DFT results

The reaction N-H* + Co(iPr-amd)2 → N-Co(iPr-amd)* + HiPr-amd (Co(iPr-amd)2 = bis(N,N'-diisopropylacetamidinato)cobalt) on amorphous Si3N4 with 4.3 NH2 and 4.3 NH per nm² (2.33 nm² cell, gas at 10 Pa) was studied in transition-state theory on rev-vdW-DF2//r²SCAN+rVV10 (remark: not checked against measurements; its edge-sharing tetrahedra may be unusually reactive; one patch of a glass that a learned potential made; the slab has a lower form), where its Arrhenius activation energy of desorption of the gaseous product (250 °C) equals 0.84 eV and its log10 of the rate constant of desorption of the gaseous product in s⁻¹ (250 °C) equals 11.2. The reaction O-H* + SiMe2(C2H4CF3)(NMe2) → O-SiMe2(C2H4CF3)* + HNMe2 (SiMe2(C2H4CF3)(NMe2) = (dimethylamino)dimethyl(3,3,3-trifluoropropyl)silane) on amorphous Al₂O₃ with 7.2 OH/nm² (10 Pa gas pressure, 1.11 nm² cell) was studied in transition-state theory on optB88-vdW//r²SCAN+rVV10 (remark: not checked against measurements; one patch of a glass that a learned potential made; the slab has a lower form), where its Arrhenius activation energy of desorption of the gaseous product (250 °C) equals 0.81 eV and its log10 of the rate constant of desorption of the gaseous product in s⁻¹ (250 °C) equals 9.3. Within transition-state theory on optB88-vdW//r²SCAN+rVV10, the reaction [C6H6N]* + MoCl5 → Cl* + [C6H6N]MoCl4 at a full inhibitor layer of aniline (bound by aniline + OH* → C6H6N* + H2O; 4.9 per nm²), less one molecule per cell, on hydroxylated wz-ZnO(0001) slab with a bridging OH surface density of 5.6 nm⁻² (10 Pa gas pressure, 1.44 nm² cell) (remark: not checked against measurements; in the adsorbed product the ligand only bridges to the surface; its electronic state is in doubt; other bonds change too; the polar slab has an unscreened field; the reference layer relaxed to a lower form; with estimated vibrations) is found to have a Arrhenius activation energy of desorption of the gaseous product (400 °C) of 1.47 eV and a log10 of the rate constant of desorption of the gaseous product in s⁻¹ (400 °C) of 7.9. The reaction F* + MoOCl4 → Cl* + MoOFCl3 on amorphous HfO2 with 6.7 F per nm² (1.19 nm² cell, gas at 10 Pa) was studied in transition-state theory on optB88-vdW//r²SCAN+rVV10 (remark: not checked against measurements; one patch of a glass that a learned potential made; the slab has a lower form; with estimated vibrations), where its Arrhenius activation energy of desorption of the gaseous product (250 °C) equals 1.39 eV and its log10 of the rate constant of desorption of the gaseous product in s⁻¹ (250 °C) equals 5.0. Within transition-state theory on rev-vdW-DF2//r²SCAN+rVV10, the reaction Ru(tmm)(CO)3 → Ru(tmm)(CO)2* + CO (Ru(tmm)(CO)3 = tricarbonyl(trimethylenemethane)ruthenium) on hydroxylated rutile SnO2(110), with 4.7 terminal OH and 4.7 bridging OH per nm² (1.29 nm² cell, gas at 10 Pa) (remark: not checked against measurements; sensitive to the slab's thickness; with estimated vibrations) is found to have a Arrhenius activation energy of desorption of the gaseous product (250 °C) of 0.15 eV and a log10 of the rate constant of desorption of the gaseous product in s⁻¹ (250 °C) of 11.7. Within transition-state theory on r²SCAN+rVV10, the reaction C8H17S* + H2 → OctSH + H* at a full inhibitor layer of 1-octanethiol (bound by OctSH → C8H17S* + ½ H2; 6.1 per nm²) on bare Cu(111) (1.48 nm² cell, gas at 10 Pa) (remark: this method missed its lab check on layers' densities and losses) is found to have a Arrhenius activation energy of desorption of the gaseous product (250 °C) of 1.56 eV, a log10 of the prefactor of desorption of the gaseous product in s⁻¹ (250 °C) of 20.4 and a log10 of the rate constant of desorption of the gaseous product in s⁻¹ (250 °C) of 5.4. The reaction [C4H9S]* + GaCl3 → Cl* + [C4H9S]GaCl2 at a full inhibitor layer of butanethiol (bound by BuSH → C4H9S* + ½ H2; 5.6 per nm²) on bare (100) face of TiN (10 Pa gas pressure, 1.78 nm² cell) was studied in transition-state theory on optB88-vdW//r²SCAN+rVV10 (remark: not checked against measurements; in the adsorbed product the ligand only bridges to the surface; other bonds change too; the reference layer relaxed to a lower form; with estimated vibrations), where its Arrhenius activation energy of desorption of the gaseous product (250 °C) equals 1.14 eV and its log10 of the rate constant of desorption of the gaseous product in s⁻¹ (250 °C) equals 8.6. The reaction C8H10N* + H2O → PhNMe2 + OH* at a full inhibitor layer of N,N-dimethylaniline (bound by PhNMe2 → C8H10N* + ½ H2; 2.0 per nm²) on bare W(110) (1.48 nm² cell, gas at 10 Pa) was studied in transition-state theory on r²SCAN+rVV10 (remark: this method missed its lab check on layers' densities and losses), where its Arrhenius activation energy of desorption of the gaseous product (250 °C) equals 2.02 eV, its log10 of the prefactor of desorption of the gaseous product in s⁻¹ (250 °C) equals 20.9 and its log10 of the rate constant of desorption of the gaseous product in s⁻¹ (250 °C) equals 1.4. Within transition-state theory on optB88-vdW//r²SCAN+rVV10, the reaction Ru(PhEt)(Et-chd) → RuC8H12* + C8H10* (and then C8H10 leaves to the gas; Ru(PhEt)(Et-chd) = (1-ethyl-1,4-cyclohexadiene)(ethylbenzene)ruthenium) on amorphous Ta2O5 with 4.7 OH per nm² (1.27 nm² cell, gas at 10 Pa) (remark: not checked against measurements; one patch of a glass that a learned potential made; the slab has a lower form) is found to have a Arrhenius activation energy of desorption of the gaseous product (250 °C) of 0.74 eV and a log10 of the rate constant of desorption of the gaseous product in s⁻¹ (250 °C) of 10.1. The reaction Mo(CO)6 → Mo(CO)5* + CO on θ-TaN(0001) bearing a full NH overlayer in the N sites of the following layer (10 Pa gas pressure, 0.89 nm² cell) was studied in transition-state theory on rev-vdW-DF2//r²SCAN+rVV10 (remark: not checked against measurements; a product has no bond to the surface, and might desorb; a structure isn't fully relaxed; its electronic state is in doubt), where its Arrhenius activation energy of desorption of the gaseous product (250 °C) equals 0.10 eV and its log10 of the rate constant of desorption of the gaseous product in s⁻¹ (250 °C) equals 12.9. The reaction Ru(cymene)(chd) → C16H21Ru* + H* (by C-H scission, and then H2O leaves to the gas, taking the surface's OH with it; Ru(cymene)(chd) = (1,3-cyclohexadiene)(p-cymene)ruthenium) on wurtzite-type CoO(0001) surface with a bridging OH coverage of 5.7 nm⁻² (model of the native oxide of Co) (10 Pa gas pressure, 1.40 nm² cell) was studied in transition-state theory on r²SCAN+rVV10 (remark: not checked against measurements; with estimated vibrations), where its Arrhenius activation energy of desorption of the gaseous product (250 °C) equals 1.07 eV, its log10 of the prefactor of desorption of the gaseous product in s⁻¹ (250 °C) equals 17.6 and its log10 of the rate constant of desorption of the gaseous product in s⁻¹ (250 °C) equals 7.3. The reaction Mo(PhEt)2 → Mo(PhEt)* + PhEt (with further changes of bonds; Mo(PhEt)2 = bis(ethylbenzene)molybdenum) on amorphous SiO₂ after drying, with exposed, strained Si and a free OH coverage of 1.4 per nm² (10 Pa gas pressure, 1.45 nm² cell) was studied in transition-state theory on optB88-vdW//r²SCAN+rVV10 (remark: not checked against measurements; one patch of a glass that a learned potential made; other bonds change too; the slab has a lower form), where its Arrhenius activation energy of desorption of the gaseous product (250 °C) equals 0.78 eV and its log10 of the rate constant of desorption of the gaseous product in s⁻¹ (250 °C) equals 10.6. Within transition-state theory on optB88-vdW//r²SCAN+rVV10, the reaction [C6H5N]H* + InCp → [C6H5N]In* + CpH (InCp = (cyclopentadienyl)indium) at a full inhibitor layer of aniline (bound by aniline → C6H6N* + ½ H2; 2.6 per nm²) on bare Mo(110) surface (10 Pa gas pressure, 1.54 nm² cell) (remark: not checked against measurements; with estimated vibrations) is found to have a Arrhenius activation energy of desorption of the gaseous product (250 °C) of 0.67 eV and a log10 of the rate constant of desorption of the gaseous product in s⁻¹ (250 °C) of 10.7. The reaction Mo(CO)3(cht·H)* + H2 → Mo(CO)2(cht·H)(H2)* + CO on product state of O-H* + Mo(cht)(CO)₃ → O-Mo(CO)₃(cht·H)* on amorphous TiO₂ with 4.1 OH per nm² (10 Pa gas pressure, 1.46 nm² cell) was studied in transition-state theory on ωB97M-V//r²SCAN+rVV10 (remark: not checked against measurements; one patch of a glass that a learned potential made), where its Arrhenius activation energy of desorption of the gaseous product (250 °C) equals 0.25 eV and its log10 of the rate constant of desorption of the gaseous product in s⁻¹ (250 °C) equals 13.0. The reaction O-H* + Ru(EtCp)2 → O-Ru(EtCp)* + EtCpH (Ru(EtCp)2 = bis(ethylcyclopentadienyl)ruthenium) at a full inhibitor layer of pyridine (bound by pyridine → C5H4N* + H*; 2.0 per nm²), less one molecule per cell, on amorphous MoO₃ slab with a surface OH density of 4.1 per nm², modeling the native oxide on molybdenum (10 Pa gas pressure, 1.46 nm² cell) was studied in transition-state theory on optB88-vdW//r²SCAN+rVV10 (remark: not checked against measurements; a structure isn't fully relaxed; one patch of a glass that a learned potential made; with estimated vibrations), where its Arrhenius activation energy of desorption of the gaseous product (250 °C) equals 1.10 eV and its log10 of the rate constant of desorption of the gaseous product in s⁻¹ (250 °C) equals 8.0. The reaction O-H* + HfCpCl3 → O-HfCl3* + CpH (HfCpCl3 = trichloro(cyclopentadienyl)hafnium) on disordered RuO2 layer on Ru(0001), with 3.8 OH per nm² (a model of ruthenium's native oxide) (1.57 nm² cell, gas at 10 Pa) was studied in transition-state theory on optB88-vdW//r²SCAN+rVV10 (remark: not checked against measurements; its electronic state is in doubt; one patch of a glass that a learned potential made), where its Arrhenius activation energy of desorption of the gaseous product (250 °C) equals 0.77 eV and its log10 of the rate constant of desorption of the gaseous product in s⁻¹ (250 °C) equals 9.4. Within transition-state theory on rev-vdW-DF2//r²SCAN+rVV10, the reaction C2H5O* → C2H4 + OH* at a full inhibitor layer of ethanol (bound by EtOH → C2H5O* + H*; 5.1 per nm²) on bare C54-TiSi2(001) (1.57 nm² cell) (remark: r2SCAN+rVV10 missed its lab check on layers' densities and losses; the slab has a lower form) is found to have a Arrhenius activation energy of desorption of the gaseous product (250 °C) of 0.24 eV and a log10 of the rate constant of desorption of the gaseous product in s⁻¹ (250 °C) of 12.8. Within transition-state theory on rev-vdW-DF2//r²SCAN+rVV10, the reaction O-H* + MoF6 → O-MoF5* + HF (with that O pulled off the surface in the product's settled form) on amorphous InGaZnO4 with 6.9 OH per nm² (1.16 nm² cell, gas at 10 Pa) (remark: not checked against measurements; a lower, reacted state exists; one patch of a glass that a learned potential made; other bonds change too; the slab has a lower form; with estimated vibrations) is found to have a Arrhenius activation energy of desorption of the gaseous product (250 °C) of 0.84 eV and a log10 of the rate constant of desorption of the gaseous product in s⁻¹ (250 °C) of 8.3. Within transition-state theory on r²SCAN+rVV10, the reaction Si-H* + Hf(NEtMe)4 → Si-Hf(NEtMe)3* + HNEtMe (Hf(NEtMe)4 = tetrakis(ethylmethylamido)hafnium) on H/4H-SiC(0001) (one H on every first-layer Si) (10 Pa gas pressure, 1.56 nm² cell) (remark: not checked against measurements; on the hexagonally stacked one of this polytype's two terraces) is found to have a Arrhenius activation energy of desorption of the gaseous product (250 °C) of 0.35 eV, a log10 of the prefactor of desorption of the gaseous product in s⁻¹ (250 °C) of 15.9 and a log10 of the rate constant of desorption of the gaseous product in s⁻¹ (250 °C) of 12.6. Within transition-state theory on optB88-vdW//r²SCAN+rVV10, the reaction C8H17S* + H2 → OctSH + H* at a full inhibitor layer of 1-octanethiol (bound by OctSH → C8H17S* + ½ H2; 5.7 per nm²) on bare Ru(0001) surface (10 Pa gas pressure, 1.57 nm² cell) (remark: r2SCAN+rVV10 missed its lab check on layers' densities and losses) is found to have a Arrhenius activation energy of desorption of the gaseous product (250 °C) of 2.40 eV and a log10 of the rate constant of desorption of the gaseous product in s⁻¹ (250 °C) of -3.0. The reaction N-H* + MoCl5 → N-MoCl4* + HCl on Si(100)-(2×1) surface with one NH₂ and one H per dimer and all NH₂ groups aligned on one side of the row (10 Pa gas pressure, 1.18 nm² cell) was studied in transition-state theory on HSE06-D3(BJ)//r²SCAN+rVV10 (remark: not checked against measurements; its electronic state is in doubt; other bonds change too; the adsorbed by-product has given its proton to another atom), where its Arrhenius activation energy of desorption of the gaseous product (250 °C) equals 1.34 eV and its log10 of the rate constant of desorption of the gaseous product in s⁻¹ (250 °C) equals 3.5. The reaction C6H15O3Si* + H2 → Si(nPr)(OMe)3 + H* at a full inhibitor layer of trimethoxy(propyl)silane (bound by Si(nPr)(OMe)3 → SiC6H15O3* + ½ H2; 1.8 per nm²) on bare Pt(111) (1.67 nm² cell, gas at 10 Pa) was studied in transition-state theory on optB88-vdW//r²SCAN+rVV10 (remark: r2SCAN+rVV10 missed its lab check on layers' densities and losses), where its Arrhenius activation energy of desorption of the gaseous product (250 °C) equals 1.35 eV and its log10 of the rate constant of desorption of the gaseous product in s⁻¹ (250 °C) equals 5.6. The reaction Ge-H* + HfCl4 → Ge-Cl* + HfHCl3 on Ge(100)-(2×1):H with one H per dimer atom (10 Pa gas pressure, 1.28 nm² cell) was studied in transition-state theory on HSE06-D3(BJ)//r²SCAN+rVV10 (remark: not checked against measurements), where its Arrhenius activation energy of desorption of the gaseous product (250 °C) equals 0.84 eV and its log10 of the rate constant of desorption of the gaseous product in s⁻¹ (250 °C) equals 9.4. Within transition-state theory on optB88-vdW//r²SCAN+rVV10, the reaction O-H* + MoO2(acac)2 → O-MoO2(acac)* + Hacac (MoO2(acac)2 = bis(acetylacetonato)dioxomolybdenum) on hydroxylated monoclinic ZrO2(-111), with 4.5 bridging OH per nm² (1.33 nm² cell, gas at 10 Pa) (remark: not checked against measurements; with estimated vibrations) is found to have a Arrhenius activation energy of desorption of the gaseous product (250 °C) of 0.92 eV and a log10 of the rate constant of desorption of the gaseous product in s⁻¹ (250 °C) of 8.2. The reaction [C6H6N]* + Ru(tmm)(CO)3 → [C6H6N]Ru(tmm)(CO)2* + CO (Ru(tmm)(CO)3 = tricarbonyl(trimethylenemethane)ruthenium) at a full inhibitor layer of aniline (bound by aniline → C6H6N* + ½ H2; 3.0 per nm²), less one molecule per cell, on bare Rh(111) surface (10 Pa gas pressure, 0.99 nm² cell) was studied in transition-state theory on rev-vdW-DF2//r²SCAN+rVV10 (remark: not checked against measurements; its electronic state is in doubt; r2SCAN+rVV10's magnetism here may be an artefact; with estimated vibrations), where its Arrhenius activation energy of desorption of the gaseous product (250 °C) equals 1.84 eV and its log10 of the rate constant of desorption of the gaseous product in s⁻¹ (250 °C) equals -2.0.